Calculated properties

hexagonal LaRh6Ge3As (space group P-6m2, No. 187) by DFT (r2SCAN) -> plasma energy ħω_p 3.25 eV, root-mean-square Fermi velocity 4.61 ×10⁵ m/s, resistivity–mean free path product (ρλ) 22.3 ×10⁻¹⁶ Ω m², minimum plasma energy ħω_p 3.04 eV, maximum plasma energy ħω_p 3.62 eV, ρ × λ (best axis) 18.6 ×10⁻¹⁶ Ω m²
tetragonal BaRuAsF (space group P4/nmm, No. 129) by DFT (r2SCAN) -> plasma energy ħω_p 2.21 eV, root-mean-square Fermi velocity 4.79 ×10⁵ m/s, resistivity–mean free path product (ρλ) 48.3 ×10⁻¹⁶ Ω m², minimum plasma energy ħω_p 0.16 eV, maximum plasma energy ħω_p 2.71 eV, ρ × λ (best axis) 32.3 ×10⁻¹⁶ Ω m²
MgPt2In (space group P4/mmm) by DFT (r2SCAN) -> plasma energy ħω_p 7.24 eV, root-mean-square Fermi velocity 12.2 ×10⁵ m/s, resistivity–mean free path product (ρλ) 12.1 ×10⁻¹⁶ Ω m², minimum plasma energy ħω_p 6.11 eV, maximum plasma energy ħω_p 9.09 eV, ρ × λ (best axis) 7.60 ×10⁻¹⁶ Ω m²
cubic Au4InBi (space group F-43m, No. 216) by DFT (r2SCAN) -> plasma energy ħω_p 4.71 eV, root-mean-square Fermi velocity 7.52 ×10⁵ m/s, resistivity–mean free path product (ρλ) 17.6 ×10⁻¹⁶ Ω m²